Computed values

At the ωB97M-V//ωB97X-D3(BJ) level, the gas-phase reaction Se(SiH3)⁻ → Se⁻ + SiH3 (remark: not checked against measurements) shows an energy change on dissociation at 0 K of 3.80 eV.